Calculated properties

compound, symmetry, system, theory, remark, result
cubic Y2O3, Ia-3, "Ca on Y's site next to N on O's site, charge -1, spin 1/2, on the Y site with 6 O at a mean 2.28 Å, about C1 symmetry", r2SCAN on HSE06 geometries, -, sum of Ca atomic spin populations 0.03 electrons; sum of N atomic spin populations 0.86 electrons; sum of O atomic spin populations 0.11 electrons; sum of Y atomic spin populations -0.01 electrons
rutile SnO2, P42/mnm, "Ca atom occupying a Sn lattice site, charge state +1, total spin 3/2, point group approx. Cs", PBEsol on HSE06 geometries, the ground state is unsure; not a gapped ground state in this method, sum of Ca atomic spin populations -0.01 electrons; sum of O atomic spin populations 3.08 electrons; sum of Sn atomic spin populations -0.07 electrons
beta-Ga2O3, C2/m, "Ca on Ga's site next to Fe on Ga's site, charge -1, spin 5/2, on the Ga site with 6 O at a mean 2.00 Å and the Ga site with 6 O at a mean 2.00 Å, about C1 symmetry", DD-PBE0 on HSE06 geometries, -, sum of Ca atomic spin populations 0.00 electrons; sum of Fe atomic spin populations 4.30 electrons; sum of Ga atomic spin populations 0.04 electrons; sum of O atomic spin populations 0.66 electrons
m-ZrO2, -, "Ca atom occupying a Zr lattice site complexed with a H interstitial defect, q = 0, S = 1/2, approximately C1 symmetry", DD-PBE0 on HSE06 geometries, this charge is never the stable one, sum of Ca atomic spin populations 0.01 electrons; sum of H atomic spin populations 0.00 electrons; sum of O atomic spin populations 1.03 electrons; sum of Zr atomic spin populations -0.04 electrons